DFT results

crystal	space group	system	method	remark	result
AgZn2Ga	R3m	-	HISS	doubtful: the k-mesh, or the interpolation on it, may be too coarse	density of states within about 0.4 eV of the Fermi level 0.236 states/eV per atom
Ga2In3PAs4	Cm, monoclinic	-	SevenNet-l3i5 (machine-learned potential)	-	shear modulus (Hill average) 27.96 GPa; Young's modulus (Hill average) 71.42 GPa; Poisson's ratio (Hill average) 0.278; Vickers hardness (empirical estimate) 4.221 GPa; longitudinal speed of sound in a polycrystal 4.223 km/s; transverse speed of sound in a polycrystal 2.343 km/s
CeO	Fm-3m	neutral Ce vacancy, 32-atom cell, Ce-rich	HSE06	doubtful: it includes the strain energy of another functional's geometry	formation energy 2.31 eV
PtLa	Fm-3m, cubic	(110) surface, 4.2 Å film	sX-LDA	-	work function 3.43 eV
filled β-Mn-type Pt2Mo3N	-	(001) surface, 6.8 Å film	PBEsol	-	surface energy 3.04 J/m2
ordered Mg0.25Hg0.75Te	R3m, rhombohedral	(11-20) surface, 11.5 Å film	PBEsol+D3(BJ)	-	electron affinity 4.04 eV
GaAlIn2P2As2	P2, monoclinic	-	TASK	-	theoretical band gap 1.79 eV
ordered Cs0.5K0.5O	C2/c, monoclinic	Ba dopant on a K site (Ba_K), 1 in 8	r2SCAN+D3(BJ)	-	theoretical widest gap near the Fermi level 2.236 eV; theoretical gap between filled and empty levels 0.000 eV
BaAlSnH	-	(11-20) film, about 11 Å thick (on the ordered crystal's own axes), with I for the outermost H	r2SCAN	-	electron affinity 3.75 eV
Zn4YCa	Immm, orthorhombic	(100) surface, 6.6 Å film	LDA	doubtful: it includes the strain energy of another functional's geometry	surface energy 1.31 J/m2
Co4HfSc3	Pmmm, orthorhombic	-	PBEsol	-	density of states within about 0.4 eV of the Fermi level 0.570 states/eV per atom; spin polarisation near the Fermi level 16.83 %; largest spin moment on one atom 0.500 μB
LaYPt4Ni6	Immm	-	PET-OMat-S (machine-learned potential)	-	shear modulus (Hill average) 65.04 GPa; Young's modulus (Hill average) 170.7 GPa; highest zone-centre vibration of the computed cell 259.6 cm⁻¹; energy of mixing from YPt2Ni3 and LaPt2Ni3 in the P6/mmm structure 3.385 meV/atom; Poisson's ratio (Hill average) 0.312; longitudinal speed of sound in a polycrystal 4.496 km/s
Sc3BC3	P4/mmm, tetragonal	-	PET-OMat-S (machine-learned potential)	-	formation energy -0.59 eV/atom
NiPt2I9	P321	-	OFR2	-	density of states within about 0.4 eV of the Fermi level 0.642 states/eV per atom; spin polarisation near the Fermi level -24.74 %; largest spin moment on one atom 0.908 μB
RhPt2	I41/amd	(001) surface, 17.4 Å film	PBEsol	-	density of states within about 0.2 eV of the Fermi level 1.798 states/eV per atom
ZnHgCd2Te4	Amm2, orthorhombic	vanadium dopant on a Zn site, 1 in 4	LDA	doubtful: the moment doesn't fit the electron count, so bands are partly filled on this k-mesh	net spin moment of the cell 2.75 μB; largest spin moment on one atom 2.668 μB
RbCl2F	Cm, monoclinic	(010) surface, 9.2 Å film	HISS	-	ionization energy 7.92 eV
Mn2Ga2Sn	-	(0001) film, about 15 Å thick (on the ordered crystal's own axes), with Pb for the outermost Ga	r2SCAN	-	work function 3.97 eV
PtSSe	Pm, monoclinic	free-standing 2D crystal, 2 layers	r2SCAN+SOC	-	ionization energy 5.54 eV
BiInAg	F-43m, cubic	(110) surface, 7.2 Å film	PBEsol	-	work function 4.37 eV
CsLiPbSe2	C2/m	-	r2SCAN	-	volume 35.0 Å³/atom
CoNb4As	P4/mcc, tetragonal	(101) surface, 5.9 Å film	HSE06	-	work function 3.93 eV
InSrClBr2	P2_1/m, monoclinic	(010) surface, 11.8 Å film	PBEsol	-	ionization energy 5.53 eV
Ag2RbPS2Se2	C2, monoclinic	Pb dopant on an Ag site (Pb_Ag), 1 in 8	mTASK	-	net spin moment of the cell 0.993 μB; largest spin moment on one atom 0.263 μB
InHS	P-1, triclinic	-	rVV10	-	lattice constant a 3.939 Å; lattice constant b 3.941 Å; lattice constant c 10.07 Å
ZnTi4Ge7	I-4m2, tetragonal	neutral Zn vacancy (V_Zn), 48-atom cell, from the pure elements	LDA	doubtful: it includes the strain energy of another functional's geometry	formation energy 1.59 eV
MnTiO4	P2/c, monoclinic	(001) surface, 4.9 Å film	HISS	not the ground state	electron affinity 5.75 eV
CuCsS4	P2_12_12_1, orthorhombic	Sb dopant on a S site (Sb_S) (next to 1 Cu and 1 S), 1 in 32	HSE06	doubtful	theoretical widest gap near the Fermi level 1.422 eV
Cu3Zn	I4/mmm	Ni substituting for Cu (site 2 of 2), 1 in 24	HSE06	-	substitution energy 0.04 eV
Fe6MgGe4	R-3m, rhombohedral	(10-11) surface, 8.4 Å film	PBEsol	-	surface energy 1.55 J/m2
ZnHg2CdS4	I-42m, tetragonal	-	DD-PBE0	-	theoretical widest gap near the Fermi level 1.270 eV; theoretical gap between filled and empty levels 1.270 eV
PtNi3CuAl3	P4mm	-	r2SCAN	-	density of states within about 0.4 eV of the Fermi level 0.411 states/eV per atom